First-principles data

silicon (100) surface in the 2×1 reconstruction with one hydrogen atom bonded to each dimer atom, Cu atom (in C5H12CuNO; bonded to O and N, and to 2 Si of the surface) of the adsorbed product of the step Si-H* + Cu(dmap)2 → Si-Cu(dmap)* + Hdmap (dmap = 1-dimethylamino-2-propoxo), coverage = 0.85/nm2 by r2SCAN ΔSCF on r2SCAN+rVV10 geometries (remark: not checked against measurements; the product may have lower forms; less sure for a transition metal in a compound) -> core-level Cu 2p3/2 binding-energy shift (relative to Cu bonded to 2 O and 2 C in gaseous Cu(hfac)(vtms)) -2.10 eV, initial-state part of the Cu 2p3/2 shift (relative to Cu bonded to 2 O and 2 C in gaseous Cu(hfac)(vtms)) 0.29 eV, final-state (screening) part of the Cu 2p3/2 shift (relative to Cu bonded to 2 O and 2 C in gaseous Cu(hfac)(vtms)) -2.39 eV
clean Cu₂O(111), surface Cu atom (bonded to O, and to Cl of the adsorbate; 0.7 Å below the adsorbate-free surface's top heavy atom) beside reacted SiHCl3 (split into Cl2HSi (on Cu and O) and Cl (on Cu)), coverage = 0.81/nm2 by PBEsol ΔSCF on r2SCAN+rVV10 geometries (remark: its lab check passed, but had no case like this; another termination may be more stable; the surface is metastable, as it has a lower form; includes a rearrangement of the slab; other products may be lower; less sure for a transition metal in a compound) -> binding energy offset of the copper 2p3/2 photoemission peak from the substrate's own peak 0.32 eV